First-principles data

Ni(CO)4 on Al/Ni-terminated NiAl(110) with 6.4 preadsorbed CO per nm², surface cell area 0.94 nm² by rev-vdW-DF2 -> maximum Ni–C bond distance in the adsorbate 1.82 Å, C-O bond length of the adsorbed species 1.15 Å